Formula, Space group, Case, Method, Remark, Result
tetragonal CuAl2 (copper dialuminide), #140, "Ca diffusion via vacancies, on the Al sublattice, in a pair with one Al vacancy", DFT (r2SCAN), not checked against measurements, solute–vacancy binding energy (positive = attractive) 1.43 eV
tellurobismuthite (bismuth telluride), -, Mn substitutional on Bi, r2SCAN+rVV10, -, "nearest-neighbour Mn–Te distance, charge state 0 2.76 Å; Mn dopant offset from the lattice site at q = 0 0.25 Å; nearest-neighbour Mn–Te distance, charge state -1 2.89 Å; Mn dopant offset from the lattice site at q = -1 0.12 Å"
amorphous oxide of Ga and Zn in the atomic ratio 2:1, -, "Ga atom (bonded to 4 O; 3.82 Å from the defect) at an O vacancy (charge +2; the missing O was bonded to 3 Ga; nearest metals Ga at 1.7 Å, Ga at 1.9 Å, Ga at 2.5 Å, Ga at 3.3 Å and Zn at 3.3 Å)", LAK on r2SCAN geometries, such values missed their lab check; a learned potential made the glass; includes a lasting rearrangement of the glass, gallium-71 quadrupolar coupling C_Q 20.0 MHz
a shorted capacitor of polar (Pca21) Hf0.5Zr0.5O2 (001) between Ti-ended TiN(111) electrodes, -, "8 cation planes thick, ordered alloy, rock-salt TiN strained to fit the film, abrupt single-domain model, polarization counted from cubic fluorite, with Y in place of all the outermost cations and 1/2 O removed for each outermost cation at its top interface, polarized away from the top interface", PBEsol with a finer k-mesh on r2SCAN+rVV10 geometries, the same calculation in HSE06 missed its lab check; the film became distorted at an interface, electron barrier height for polarization directed away from the interface 1.65 eV; electron barrier Φe at the interface with positive bound polarization charge 0.28 eV; Schottky barrier for holes ΦBp (P away from the contact) 2.36 eV; hole barrier Φh at the interface with positive bound polarization charge 3.73 eV
amorphous In-Ga-Zn-O (In:Ga:Zn = 5:1:3), -, "O atom (bonded to 1 In, 1 Ga and 2 Zn; 2.57 Å from the defect) at an O vacancy holding one H (charge -1; as H on metal; the missing O was bonded to 2 In and 2 Zn; nearest metals In at 1.7 Å, In at 2.0 Å, Zn at 2.3 Å, Zn at 2.9 Å and Ga at 3.6 Å)", DFT (r2SCAN), "such values missed their lab check; a learned potential made the glass; it may ionize in a larger cell; metals trap two of the electrons, and in HSE06 such forms are almost never as stable as charge +1", ¹⁷O quadrupole coupling constant (C_Q) -1.42 MHz; EFG asymmetry parameter η 0.87
reaction AlH(CH3)2* → AlH(CH3)* + CH3* on Al-terminated γ-TiAl(110) precovered with 10.2 CH3 per nm², -, A = 1.37 nm², harmonic transition-state theory on optB88-vdW//rev-vdW-DF2, "the same calculation in rev-vdW-DF2 missed its lab check on clean surfaces' barriers; the surface itself rearranges; an adsorbed state may be short-lived; it may split as it lands; the layer has a lower arrangement that the search missed; the layer rearranges into a higher form than its reference, and a lower one may exist; may include a further rebuilding of the surface; may be too fast, as any rise to the separated fragments isn't counted", lg(k_fwd/s⁻¹) at 200 °C -21.8; lg(k_fwd/s⁻¹) at 300 °C -16.1; lg(k_fwd/s⁻¹) at 400 °C -12.1
zircon-type ZrSiO4, -, "Al substitutional on Si, q = +1, S = 1, approximate C2 symmetry", DD-PBE0 on HSE06 geometries, "a lower, rearranged state exists", total spin population on the Al atoms -0.01 electrons; total spin population on the O atoms 2.05 electrons; total spin population on the Si atoms -0.01 electrons; total spin population on the Zr atoms -0.04 electrons
AbA CaC AbA BcB CaC-stacked 5-layer MoSe2, -, "stacking written from the bottom layer up, anion sites capitalized", rev-vdW-DF2 with spin-orbit coupling, not checked against measurements, "ΔV (electrostatic potential averaged over atomic sites, layer 2 − layer 1, counted from the bottom) 61.0 mV; ΔV (electrostatic potential averaged over atomic sites, layer 3 − layer 2, counted from the bottom) -52.5 mV; ΔV (electrostatic potential averaged over atomic sites, layer 4 − layer 3, counted from the bottom) -54.7 mV; ΔV (electrostatic potential averaged over atomic sites, layer 5 − layer 4, counted from the bottom) -63.1 mV"
amorphous oxide of In and Ga in the atomic ratio 1:5, -, "O atom (bonded to 3 Ga; 3.74 Å from the defect) at interstitial H (charge +1; as a hydroxyl; nearest metals Ga at 2.4 Å, Ga at 2.5 Å, In at 2.5 Å, Ga at 2.7 Å and Ga at 3.3 Å)", DFT (r2SCAN), such values missed their lab check; a learned potential made the glass, ¹⁷O quadrupole coupling constant (C_Q) 6.56 MHz; EFG asymmetry parameter η 0.34
"silicon (100) surface (2×1) whose dimers each carry one hydrogen atom and one OH group, with all the groups on the same side of the row", -, "surface Si atom (bonded to O and 2 Si, and to O of the adsorbate; 1.4 Å below the adsorbate-free surface's top heavy atom) beside reacted HCHO (inserted into a surface Si-Si bond), 0.85 nm⁻² coverage", r2SCAN on r2SCAN+rVV10 geometries, "the surface is metastable, as it has a lower form; other products may be lower", "Q_Bader of Si (ground state) 1.62 e; QTAIM charge of Si in the presence of the core hole, including the hole's charge 0.88 e"
3C-silicon carbide, #216, "Li substitutional on Si, 1 × 10^20 defects per cm^3, each with charge -1 and 2 unpaired electrons, no phonon scattering by free carriers", PBEsol (partly with r2SCAN force constants) + T-matrix and Boltzmann transport, "the same calculation in r2SCAN missed its lab check on dopants that give free carriers; the defect's scattering is probably a little low; leaves out scattering by the defect's spin or reorientation; rough, as its electronic state depends on the k-points; sensitive to a small gap between the defect's levels", average defect scattering rate of 2 THz phonons from the force-constant difference alone 0.60 ns⁻¹; average defect scattering rate of 3 THz phonons from the force-constant difference alone 3.6 ns⁻¹; average defect scattering rate of 4 THz phonons from the force-constant difference alone 22 ns⁻¹; average defect scattering rate of 6 THz phonons from the force-constant difference alone 160 ns⁻¹; average defect scattering rate of 8 THz phonons from the force-constant difference alone 130 ns⁻¹; average defect scattering rate of 12 THz phonons from the force-constant difference alone 130 ns⁻¹
amorphous In-Ga-Zn-O (In:Ga:Zn = 5:1:6), -, "O atom (bonded to 1 In and 3 Zn at 1.93 to 2.16 Å) (the lower in coupling of 2 such), quenched sample no. 6, free of defects", LAK on r2SCAN geometries, such values missed their lab check; a learned potential made the glass, ¹⁷O quadrupole coupling constant (C_Q) 1.50 MHz